Relaxed structures from a DFT study of vanadium (V, which isn't a vacancy) on Si's site next to interstitial H in SiC (P63mc)

They can include metastable forms and reference structures, such as a clean host or a free molecule. Learned potentials proposed many of the starting structures, and made any amorphous part.

A periodic cell (C200HSi199V, charge +2), relaxed in HSE06:
401
Lattice="15.3642 0 0 -7.6821 13.3058 0 0 0 20.1129" pbc="T T T"
Si -0.001 0 -0.001
Si 3.074 0 -0.001
Si -1.537 2.661 -0.001
Si 1.536 2.661 -0.001
Si 4.61 2.661 -0.001
Si 0 5.324 -0.001
Si 3.072 5.324 -0.001
C -0.001 0.002 1.892
C 3.073 0.002 1.892
C 6.148 -0.001 1.882
C 9.218 0 1.883
C 12.289 -0.001 1.882
C -1.536 2.66 1.892
C 1.536 2.661 1.893
C 4.608 2.66 1.892
C 7.683 2.662 1.883
C 10.754 2.662 1.883
C -3.074 5.323 1.885
C 0.001 5.323 1.892
C 3.071 5.323 1.892
C 6.147 5.323 1.885
C 9.218 5.323 1.885
C -4.61 7.984 1.885
C -1.537 7.985 1.883
C 1.536 7.986 1.882
C 4.61 7.985 1.883
C 7.682 7.984 1.885
C -6.146 10.644 1.885
C -3.073 10.644 1.883
C 0 10.645 1.883
C 3.073 10.645 1.883
C 6.145 10.644 1.883
Si 0.001 1.775 2.51
Si 3.072 1.775 2.51
Si 6.151 1.771 2.504
Si 9.218 1.773 2.508
Si 12.286 1.771 2.504
Si -1.541 4.438 2.506
Si 1.536 4.435 2.51
Si 4.613 4.438 2.506
Si 7.684 4.436 2.509
Si 10.753 4.436 2.509
Si -3.074 7.098 2.509
Si 0 7.103 2.504
Si 3.073 7.103 2.504
Si 6.146 7.098 2.509
Si 9.218 7.097 2.51
Si -4.609 9.756 2.509
Si -1.535 9.759 2.508
Si 1.536 9.76 2.508
Si 4.608 9.759 2.508
Si 7.681 9.756 2.509
Si -6.146 12.414 2.506
Si -3.068 12.416 2.504
Si 0.002 12.418 2.508
Si 3.071 12.418 2.508
Si 6.14 12.416 2.504
C 0.002 1.776 4.428
C 3.071 1.776 4.428
C 6.152 1.77 4.398
C 9.218 1.773 4.402
C 12.285 1.77 4.398
C -1.539 4.437 4.403
C 1.536 4.433 4.428
C 4.612 4.437 4.403
C 7.683 4.435 4.405
C 10.754 4.435 4.405
C -3.073 7.098 4.405
C 0.001 7.104 4.398
C 3.072 7.104 4.398
C 6.146 7.098 4.405
C 9.218 7.097 4.405
C -4.609 9.757 4.405
C -1.535 9.759 4.402
C 1.536 9.76 4.402
C 4.608 9.759 4.402
C 7.681 9.757 4.405
C -6.146 12.416 4.403
C -3.066 12.416 4.398
C 0.002 12.418 4.402
C 3.071 12.418 4.402
C 6.139 12.416 4.398
Si 9.218 -0.001 5.022
Si 1.536 2.661 5.004
Si 4.629 2.661 5.001
Si 7.687 2.662 5.02
Si 10.75 2.662 5.02
Si 13.808 2.661 5.001
Si -0.01 5.339 5.001
Si 3.083 5.339 5.001
Si 6.152 5.326 5.021
Si 9.218 5.324 5.024
Si 12.285 5.326 5.021
Si -4.61 7.983 5.024
Si -1.539 7.988 5.02
Si 1.536 7.991 5.018
Si 4.612 7.988 5.02
Si 7.683 7.983 5.024
Si -3.07 10.64 5.02
Si 0.001 10.645 5.022
Si 3.072 10.645 5.022
Si 6.143 10.64 5.02
Si 9.218 10.638 5.021
Si -4.6 13.289 5.001
Si -1.53 13.302 5.018
Si 4.603 13.302 5.018
Si 7.672 13.289 5.001
C 4.641 2.651 6.891
C 7.688 2.658 6.909
C 10.749 2.658 6.909
C 13.796 2.651 6.891
C -3.075 5.324 6.913
C 6.148 5.324 6.913
C 9.218 5.322 6.912
C -0.007 5.355 6.891
C 3.079 5.355 6.891
C -4.609 7.984 6.912
C -1.537 7.991 6.909
C 1.536 7.989 6.908
C 4.61 7.991 6.909
C 7.682 7.984 6.912
C -6.146 10.643 6.913
C -3.067 10.641 6.909
C 0.001 10.646 6.91
C 3.071 10.646 6.91
C 6.14 10.641 6.909
C -4.584 13.284 6.891
C -1.532 13.303 6.908
C 1.536 13.304 6.91
C 4.605 13.303 6.908
C 7.657 13.284 6.891
C 1.536 2.661 7.055
Si 1.536 0.743 7.47
Si 4.627 0.877 7.536
Si 7.688 0.885 7.54
Si 10.749 0.885 7.54
Si 13.81 0.877 7.536
Si -0.126 3.621 7.47
Si 3.198 3.621 7.47
Si 6.174 3.553 7.541
Si 9.218 3.55 7.54
Si 12.263 3.553 7.541
Si -1.555 6.232 7.541
Si 1.536 6.23 7.536
Si 4.628 6.232 7.541
Si 7.687 6.212 7.543
Si 10.75 6.212 7.543
Si -3.074 8.87 7.54
Si -0.001 8.877 7.54
Si 3.074 8.877 7.54
Si 6.147 8.87 7.54
Si 9.218 8.865 7.543
Si -4.6 11.505 7.541
Si -1.532 11.528 7.54
Si 1.536 11.532 7.541
Si 4.605 11.528 7.54
Si 7.672 11.505 7.541
V 1.536 2.661 9.092
C 1.536 0.806 9.383
C 4.615 0.884 9.427
C 7.684 0.887 9.432
C 10.753 0.887 9.432
C 13.821 0.884 9.427
C 6.152 3.547 9.432
C 9.218 3.55 9.432
C 12.285 3.547 9.432
C -0.07 3.589 9.383
C 3.143 3.589 9.383
C -1.539 6.215 9.432
C 1.536 6.217 9.427
C 4.611 6.215 9.432
C 7.682 6.21 9.434
C 10.755 6.21 9.434
C -3.074 8.87 9.432
C -0.001 8.873 9.432
C 3.074 8.873 9.432
C 6.147 8.87 9.432
C 9.218 8.871 9.434
C -4.605 11.527 9.432
C -1.535 11.53 9.432
C 1.536 11.532 9.433
C 4.608 11.53 9.432
C 7.678 11.527 9.432
Si 4.643 2.638 10.07
Si 13.794 2.638 10.07
Si 7.691 2.657 10.06
Si 10.746 2.657 10.06
Si 6.15 5.325 10.061
Si 9.218 5.323 10.059
Si 12.287 5.325 10.061
Si 0.003 5.364 10.07
Si 3.07 5.364 10.07
Si -4.61 7.983 10.059
Si -1.537 7.993 10.06
Si 1.536 8 10.058
Si 4.61 7.993 10.06
Si 7.683 7.983 10.059
Si -3.065 10.639 10.06
Si 0.002 10.646 10.058
Si 3.07 10.646 10.058
Si 6.138 10.639 10.06
Si 9.218 10.64 10.061
Si -4.572 13.288 10.07
Si -1.522 13.298 10.058
Si 1.536 13.303 10.058
Si 4.595 13.298 10.058
Si 7.645 13.288 10.07
H 1.536 2.661 11.026
C 0.003 0.004 11.942
C 3.07 0.004 11.942
C 6.145 0 11.941
C 9.218 0 11.941
C 12.292 0 11.941
C -1.532 2.662 11.942
C 4.605 2.662 11.942
C 7.683 2.661 11.942
C 10.754 2.661 11.942
C -3.072 5.322 11.942
C 0.002 5.318 11.942
C 3.071 5.318 11.942
C 6.145 5.322 11.942
C 9.218 5.323 11.942
C -4.609 7.984 11.942
C -1.537 7.984 11.942
C 1.536 7.983 11.941
C 4.61 7.984 11.942
C 7.682 7.984 11.942
C -6.146 10.646 11.942
C -3.073 10.644 11.942
C 0 10.645 11.941
C 3.073 10.645 11.941
C 6.145 10.644 11.942
C 1.536 2.661 12.112
Si -0.023 1.761 12.614
Si 3.096 1.761 12.614
Si 6.153 1.773 12.576
Si 9.218 1.773 12.576
Si 12.284 1.773 12.576
Si -1.541 4.438 12.579
Si 4.613 4.438 12.579
Si 7.684 4.436 12.575
Si 10.753 4.436 12.575
Si 1.536 4.462 12.614
Si -3.074 7.098 12.575
Si -0.002 7.104 12.576
Si 3.075 7.104 12.576
Si 6.147 7.098 12.575
Si 9.218 7.097 12.574
Si -4.609 9.756 12.575
Si -1.535 9.759 12.576
Si 1.536 9.76 12.575
Si 4.608 9.759 12.576
Si 7.682 9.756 12.575
Si -6.146 12.414 12.579
Si -3.068 12.414 12.576
Si 0.002 12.418 12.575
Si 3.071 12.418 12.575
Si 6.141 12.414 12.576
C -0.008 1.77 14.488
C 3.081 1.77 14.488
C 6.145 1.775 14.463
C 9.218 1.775 14.464
C 12.292 1.775 14.463
C -1.535 4.435 14.466
C 1.536 4.444 14.488
C 4.607 4.435 14.466
C 7.682 4.436 14.463
C 10.755 4.436 14.463
C -3.073 7.096 14.463
C -0.001 7.096 14.463
C 3.073 7.096 14.463
C 6.146 7.096 14.463
C 9.218 7.097 14.463
C -4.61 9.758 14.463
C -1.537 9.758 14.464
C 1.536 9.757 14.463
C 4.609 9.758 14.464
C 7.682 9.758 14.463
C -6.146 12.421 14.466
C -3.074 12.419 14.463
C 0 12.419 14.463
C 3.073 12.419 14.463
C 6.147 12.419 14.463
Si 6.146 0 15.087
Si 9.218 0 15.086
Si 12.291 0 15.087
Si 1.536 2.661 15.101
Si 4.615 2.663 15.099
Si 7.683 2.663 15.087
Si 10.754 2.663 15.087
Si 13.822 2.663 15.099
Si -3.074 5.323 15.088
Si -0.004 5.327 15.099
Si 3.077 5.327 15.099
Si 6.147 5.323 15.088
Si 9.218 5.323 15.086
Si -4.61 7.983 15.086
Si -1.538 7.984 15.087
Si 1.536 7.984 15.087
Si 4.611 7.984 15.087
Si 7.683 7.983 15.086
Si -6.146 10.643 15.088
Si -3.073 10.643 15.087
Si 0 10.645 15.086
Si 3.073 10.645 15.086
Si 6.146 10.643 15.087
Si -4.607 13.301 15.099
Si 7.68 13.301 15.099
C 6.145 0.001 16.971
C 9.218 0 16.97
C 12.292 0.001 16.971
C -1.538 2.663 16.979
C 1.536 2.661 16.981
C 4.611 2.663 16.979
C 7.682 2.662 16.971
C 10.755 2.662 16.971
C -3.073 5.323 16.972
C -0.002 5.324 16.979
C 3.075 5.324 16.979
C 6.146 5.323 16.972
C 9.218 5.323 16.97
C -4.609 7.984 16.97
C -1.537 7.983 16.971
C 1.536 7.983 16.971
C 4.609 7.983 16.971
C 7.682 7.984 16.97
C -6.146 10.645 16.972
C -3.073 10.645 16.971
C 0 10.645 16.97
C 3.073 10.645 16.97
C 6.146 10.645 16.971
C -7.682 13.304 16.979
C -4.609 13.304 16.979
Si 1.536 0.886 17.606
Si 4.61 0.887 17.603
Si 7.683 0.887 17.598
Si 10.754 0.887 17.598
Si 13.827 0.887 17.603
Si -0.002 3.549 17.606
Si 3.074 3.549 17.606
Si 6.148 3.55 17.603
Si 9.218 3.549 17.599
Si 12.289 3.55 17.603
Si -1.538 6.211 17.603
Si 1.536 6.211 17.603
Si 4.611 6.211 17.603
Si 7.683 6.21 17.599
Si 10.754 6.21 17.599
Si -3.073 8.871 17.599
Si 0 8.871 17.598
Si 3.073 8.871 17.598
Si 6.146 8.871 17.599
Si 9.218 8.87 17.599
Si -4.609 11.53 17.603
Si -1.536 11.531 17.598
Si 1.536 11.532 17.598
Si 4.609 11.531 17.598
Si 7.682 11.53 17.603
C 1.536 0.887 19.498
C 4.609 0.887 19.494
C 7.682 0.888 19.489
C 10.755 0.888 19.489
C 13.828 0.887 19.494
C 0 3.548 19.498
C 3.073 3.548 19.498
C 6.146 3.549 19.495
C 9.218 3.549 19.49
C 12.291 3.549 19.495
C -1.537 6.21 19.495
C 1.536 6.21 19.494
C 4.609 6.21 19.495
C 7.682 6.21 19.491
C 10.755 6.21 19.491
C -3.073 8.871 19.49
C 0 8.871 19.489
C 3.073 8.871 19.489
C 6.146 8.871 19.49
C 9.218 8.871 19.491
C -4.609 11.532 19.495
C -1.537 11.532 19.489
C 1.536 11.532 19.489
C 4.609 11.532 19.489
C 7.682 11.532 19.495
Si 6.148 -0.001 20.107
Si 9.218 0 20.108
Si 12.289 -0.001 20.108
Si 7.683 2.661 20.109
Si 10.753 2.661 20.109
Si -3.074 5.323 20.111
Si 6.147 5.323 20.111
Si 9.218 5.323 20.109
Si -4.61 7.984 20.109
Si -1.537 7.985 20.109
Si 1.536 7.986 20.108
Si 4.61 7.985 20.109
Si 7.682 7.984 20.109
Si -6.146 10.643 20.111
Si -3.072 10.644 20.109
Si 0 10.645 20.108
Si 3.072 10.645 20.108
Si 6.145 10.644 20.109

A periodic cell (C200HSi199V, charge +1, net moment 1 μB), relaxed in HSE06:
401
Lattice="15.3642 0 0 -7.6821 13.3058 0 0 0 20.1129" pbc="T T T"
Si -0.001 0.001 0
Si 3.073 0.001 0.001
Si -1.536 2.66 0
Si 1.536 2.661 0.001
Si 4.609 2.661 0.002
Si -3.074 5.323 -0.002
Si 0.001 5.323 0.001
Si 3.072 5.323 0.002
Si 6.147 5.323 0
Si -6.146 10.644 -0.002
C -0.001 0.002 1.891
C 3.073 0.002 1.892
C 6.147 -0.001 1.881
C 9.218 0 1.882
C 12.29 -0.001 1.881
C -1.535 2.66 1.891
C 1.536 2.661 1.892
C 4.607 2.66 1.892
C 7.683 2.662 1.883
C 10.754 2.662 1.882
C -3.074 5.323 1.884
C 0.001 5.322 1.892
C 3.07 5.322 1.892
C 6.146 5.323 1.885
C 9.218 5.323 1.885
C -4.61 7.983 1.885
C -1.538 7.984 1.883
C 1.536 7.986 1.881
C 4.61 7.984 1.883
C 7.682 7.983 1.885
C -6.146 10.644 1.885
C -3.073 10.644 1.883
C 0 10.645 1.883
C 3.072 10.645 1.882
C 6.145 10.644 1.883
Si 0.002 1.776 2.518
Si 3.069 1.776 2.519
Si 6.149 1.772 2.507
Si 9.218 1.773 2.509
Si 12.287 1.772 2.507
Si -1.54 4.437 2.51
Si 1.536 4.431 2.519
Si 4.611 4.437 2.511
Si 7.682 4.435 2.512
Si 10.753 4.435 2.511
Si -3.074 7.097 2.511
Si 0 7.101 2.507
Si 3.072 7.101 2.507
Si 6.146 7.097 2.512
Si 9.218 7.096 2.512
Si -4.609 9.757 2.511
Si -1.536 9.758 2.51
Si 1.536 9.759 2.509
Si 4.608 9.758 2.509
Si 7.681 9.757 2.511
Si -6.146 12.415 2.51
Si -3.069 12.417 2.507
Si 0.001 12.418 2.509
Si 3.071 12.418 2.509
Si 6.141 12.417 2.507
C 0.003 1.776 4.428
C 3.066 1.776 4.429
C 6.15 1.77 4.397
C 9.217 1.773 4.402
C 12.285 1.77 4.398
C -1.54 4.437 4.403
C 1.535 4.429 4.429
C 4.61 4.436 4.403
C 7.682 4.435 4.405
C 10.753 4.435 4.405
C -3.074 7.097 4.405
C 0 7.104 4.397
C 3.071 7.103 4.397
C 6.145 7.097 4.405
C 9.218 7.096 4.405
C -4.609 9.757 4.405
C -1.536 9.758 4.402
C 1.536 9.76 4.402
C 4.607 9.758 4.402
C 7.681 9.757 4.405
C -6.147 12.416 4.403
C -3.067 12.416 4.397
C 0.001 12.418 4.402
C 3.07 12.418 4.402
C 6.139 12.415 4.398
Si 9.218 -0.001 5.023
Si 1.534 2.66 5.049
Si 4.623 2.661 5.011
Si 7.684 2.66 5.022
Si 10.75 2.661 5.021
Si 13.811 2.66 5.008
Si -0.008 5.337 5.007
Si 3.079 5.335 5.011
Si 6.148 5.324 5.025
Si 9.217 5.323 5.025
Si 12.287 5.325 5.024
Si -1.538 7.987 5.021
Si 1.536 7.989 5.021
Si 4.609 7.986 5.022
Si 7.681 7.983 5.025
Si 10.754 7.983 5.025
Si -3.071 10.642 5.021
Si 0 10.645 5.023
Si 3.071 10.645 5.023
Si 6.142 10.641 5.021
Si 9.218 10.64 5.024
Si -4.601 13.293 5.007
Si -1.532 13.304 5.021
Si 4.603 13.303 5.02
Si 7.673 13.293 5.008
C 4.634 2.653 6.889
C 7.686 2.659 6.909
C 10.747 2.658 6.908
C 13.797 2.654 6.891
C 3.078 5.349 6.889
C 6.146 5.323 6.914
C 9.217 5.322 6.913
C 12.288 5.324 6.913
C -0.008 5.354 6.888
C -4.61 7.983 6.912
C -1.538 7.99 6.909
C 1.535 7.988 6.909
C 4.608 7.988 6.909
C 7.681 7.983 6.913
C -3.068 10.64 6.909
C 0 10.645 6.91
C 3.07 10.645 6.91
C 6.139 10.639 6.908
C 9.218 10.642 6.913
C -4.587 13.284 6.889
C -1.534 13.303 6.909
C 1.535 13.304 6.91
C 4.605 13.304 6.909
C 7.66 13.284 6.892
C 1.537 2.663 7.054
Si 1.538 0.763 7.487
Si 4.62 0.884 7.536
Si 7.684 0.886 7.54
Si 10.749 0.886 7.54
Si 13.816 0.881 7.535
Si 6.162 3.549 7.542
Si 9.215 3.548 7.541
Si -0.108 3.614 7.49
Si 3.173 3.607 7.512
Si 12.266 3.551 7.541
Si -1.55 6.228 7.542
Si 1.538 6.22 7.535
Si 4.618 6.224 7.542
Si 7.683 6.21 7.543
Si 10.75 6.211 7.543
Si -3.074 8.87 7.541
Si -0.001 8.874 7.541
Si 3.072 8.874 7.54
Si 6.144 8.868 7.541
Si 9.217 8.866 7.543
Si -4.6 11.511 7.542
Si -1.534 11.529 7.541
Si 1.535 11.531 7.541
Si 4.605 11.528 7.54
Si 7.671 11.508 7.541
V 1.47 2.616 9.247
C 1.536 0.729 9.381
C 4.612 0.886 9.428
C 7.683 0.886 9.433
C 10.751 0.886 9.432
C 13.823 0.885 9.427
C 6.158 3.546 9.435
C 9.214 3.549 9.432
C 12.265 3.548 9.431
C -0.136 3.627 9.377
C 3.175 3.608 9.367
C -1.546 6.227 9.434
C 1.537 6.213 9.428
C 4.613 6.221 9.435
C 7.681 6.209 9.434
C 10.751 6.21 9.434
C -3.075 8.869 9.432
C -0.001 8.873 9.433
C 3.072 8.872 9.433
C 6.144 8.867 9.432
C 9.217 8.868 9.434
C -4.599 11.514 9.434
C -1.535 11.53 9.433
C 1.536 11.532 9.433
C 4.606 11.529 9.432
C 7.668 11.509 9.431
Si 4.625 2.659 10.06
Si 7.687 2.659 10.058
Si 10.74 2.659 10.058
Si 13.786 2.655 10.06
Si 3.078 5.338 10.06
Si 6.146 5.323 10.057
Si 9.216 5.322 10.057
Si 12.285 5.326 10.057
Si -0.007 5.36 10.063
Si -1.54 7.995 10.059
Si 1.536 7.991 10.055
Si 4.609 7.989 10.058
Si 7.681 7.982 10.057
Si 10.753 7.983 10.057
Si -3.065 10.636 10.059
Si 0.001 10.646 10.056
Si 3.07 10.645 10.056
Si 6.135 10.633 10.058
Si 9.218 10.638 10.057
Si -4.578 13.28 10.064
Si -1.53 13.302 10.056
Si 1.535 13.303 10.056
Si 4.599 13.3 10.054
Si 7.652 13.272 10.06
H 1.836 2.831 11.044
C 3.074 0.001 11.944
C 6.146 0 11.942
C 9.218 0 11.941
C 12.291 0 11.939
C -1.538 2.664 11.936
C 4.608 2.66 11.945
C 7.683 2.661 11.943
C 10.753 2.661 11.942
C -3.073 5.323 11.941
C 0.002 5.323 11.944
C 3.071 5.322 11.945
C 6.144 5.322 11.943
C 9.218 5.322 11.942
C -4.61 7.983 11.942
C -1.537 7.986 11.943
C 1.536 7.984 11.941
C 4.609 7.985 11.943
C 7.681 7.983 11.942
C -6.146 10.644 11.941
C -3.071 10.643 11.943
C 0 10.645 11.942
C 3.073 10.645 11.941
C 6.144 10.643 11.942
C -7.681 13.303 11.936
C 1.555 2.672 12.087
Si -0.016 1.765 12.568
Si 3.105 1.757 12.621
Si 6.151 1.774 12.574
Si 9.218 1.773 12.574
Si 12.286 1.773 12.572
Si -1.539 4.439 12.574
Si 4.61 4.436 12.578
Si 7.682 4.435 12.573
Si 10.753 4.436 12.572
Si 1.538 4.472 12.62
Si -3.074 7.098 12.573
Si -0.002 7.103 12.575
Si 3.075 7.102 12.574
Si 6.146 7.097 12.573
Si 9.218 7.096 12.572
Si -4.609 9.756 12.573
Si -1.535 9.758 12.575
Si 1.536 9.759 12.572
Si 4.608 9.758 12.574
Si 7.681 9.756 12.572
Si -6.144 12.415 12.574
Si -3.068 12.414 12.575
Si 0.001 12.418 12.572
Si 3.071 12.418 12.572
Si 6.141 12.415 12.572
C 0.004 1.776 14.459
C 3.084 1.768 14.493
C 6.148 1.775 14.465
C 9.22 1.774 14.464
C 12.294 1.775 14.461
C -1.534 4.437 14.464
C 1.537 4.448 14.493
C 4.608 4.435 14.468
C 7.682 4.436 14.463
C 10.756 4.436 14.463
C -3.073 7.097 14.463
C 0 7.098 14.465
C 3.074 7.098 14.465
C 6.146 7.097 14.463
C 9.219 7.097 14.462
C -4.609 9.758 14.463
C -1.536 9.758 14.465
C 1.537 9.758 14.463
C 4.61 9.759 14.464
C 7.683 9.758 14.463
C -6.144 12.42 14.464
C -3.072 12.418 14.465
C 0.001 12.419 14.463
C 3.074 12.42 14.462
C 6.148 12.42 14.461
Si 0.002 0.001 15.086
Si 6.148 0 15.087
Si 9.219 0 15.085
Si 12.292 0.001 15.084
Si -1.535 2.663 15.086
Si 1.539 2.663 15.095
Si 4.618 2.663 15.099
Si 7.684 2.662 15.086
Si 10.756 2.662 15.085
Si -3.073 5.323 15.086
Si -0.004 5.329 15.099
Si 3.078 5.329 15.099
Si 6.147 5.323 15.087
Si 9.219 5.323 15.085
Si -4.61 7.983 15.085
Si -1.538 7.985 15.087
Si 1.537 7.985 15.087
Si 4.611 7.985 15.086
Si 7.683 7.984 15.085
Si -6.145 10.644 15.086
Si -3.072 10.643 15.087
Si 0.001 10.645 15.085
Si 3.073 10.646 15.085
Si 6.147 10.645 15.085
Si -4.606 13.299 15.099
C 0.001 0.002 16.971
C 6.146 0.001 16.971
C 9.219 0 16.969
C 12.293 0.001 16.969
C -1.535 2.662 16.971
C 1.537 2.662 16.977
C 4.612 2.663 16.98
C 7.683 2.662 16.971
C 10.756 2.662 16.97
C -3.072 5.323 16.971
C -0.002 5.325 16.979
C 3.076 5.325 16.98
C 6.146 5.323 16.973
C 9.219 5.323 16.97
C -4.609 7.984 16.97
C -1.537 7.984 16.971
C 1.537 7.984 16.971
C 4.61 7.984 16.971
C 7.683 7.984 16.97
C -6.145 10.645 16.971
C -3.073 10.645 16.971
C 0 10.645 16.97
C 3.073 10.645 16.969
C 6.147 10.646 16.97
C -4.609 13.303 16.979
Si 1.537 0.887 17.604
Si 4.611 0.887 17.604
Si 7.683 0.888 17.599
Si 10.755 0.888 17.597
Si 13.828 0.888 17.599
Si 0 3.549 17.604
Si 3.075 3.55 17.605
Si 6.148 3.55 17.604
Si 9.22 3.549 17.598
Si 12.292 3.549 17.599
Si -1.538 6.211 17.604
Si 1.537 6.211 17.604
Si 4.612 6.211 17.604
Si 7.683 6.21 17.599
Si 10.755 6.21 17.599
Si -3.073 8.871 17.599
Si 0 8.871 17.599
Si 3.074 8.872 17.598
Si 6.147 8.871 17.598
Si 9.219 8.871 17.599
Si -4.609 11.53 17.604
Si -1.536 11.532 17.599
Si 1.537 11.532 17.598
Si 4.61 11.532 17.597
Si 7.683 11.532 17.599
C 1.536 0.888 19.496
C 4.609 0.887 19.495
C 7.683 0.888 19.49
C 10.755 0.888 19.489
C 13.828 0.888 19.491
C 0 3.548 19.496
C 3.072 3.548 19.497
C 6.146 3.549 19.495
C 9.219 3.549 19.49
C 12.293 3.548 19.492
C -1.537 6.21 19.495
C 1.536 6.21 19.494
C 4.609 6.21 19.495
C 7.682 6.21 19.491
C 10.755 6.21 19.49
C -3.074 8.87 19.49
C -0.001 8.871 19.49
C 3.073 8.871 19.49
C 6.146 8.871 19.49
C 9.218 8.871 19.49
C -4.609 11.532 19.495
C -1.537 11.532 19.49
C 1.536 11.532 19.489
C 4.609 11.532 19.489
C 7.682 11.533 19.492
Si 6.147 -0.001 20.109
Si 9.219 0 20.109
Si 12.29 0 20.108
Si 7.683 2.662 20.11
Si 10.754 2.661 20.109
Si 9.219 5.323 20.111
Si -4.61 7.984 20.11
Si -1.537 7.985 20.11
Si 1.536 7.986 20.109
Si 4.61 7.985 20.11
Si 7.682 7.984 20.111
Si -3.072 10.644 20.11
Si 0 10.645 20.109
Si 3.073 10.645 20.109
Si 6.145 10.645 20.109
